Computed values

crystal & space group & theory & result \\
\hline
C10H10F2S2 & P-1, no. 2 & r²SCAN+rVV10 & C24 0.4 GPa; C25 -0.3 GPa; C26 -2.3 GPa; C34 2.0 GPa; C35 -1.1 GPa; C36 0.9 GPa \\
CuNiFe2Cr8S16 & R3m, no. 160 & DFT (r2SCAN) & C11 158 GPa; C12 67.2 GPa; C13 64.1 GPa; C33 143 GPa; C44 25.3 GPa; C14 -4.2 GPa \\
Y7Ir2Se2 & Imm2, no. 44 & DFT (r2SCAN) & C11 131 GPa; C12 56.7 GPa; C13 57.5 GPa; C22 123 GPa; C23 44.8 GPa; C33 92.3 GPa \\
layered perovskite K2MgF4 & - & DFT (r2SCAN) & C11 107 GPa; C12 27.7 GPa; C13 28.6 GPa; C33 98.2 GPa; C44 18.9 GPa; C66 36.2 GPa \\